DFT results

Formula; Symmetry; System; Functional; Remark; Energy relative to the Cm order with 39% unlike pairs [meV/atom]
ordered GeSe₀.₅Te₀.₅; Cm, monoclinic; Cm ordering, 50% unlike pairs; PBEsol; -; -7.261
CdHgTe2; Cm; -; r2SCAN+D3(BJ); -; 0.403
InGaSb2; Cm; -; r2SCAN; doubtful: it includes the strain energy of another functional's geometry; 8.766
magnesium zinc oxide MgZn₂O₃; Cm, monoclinic; Cm ordering, 44% unlike pairs; rigid-ion Morse (force field); -; 0.359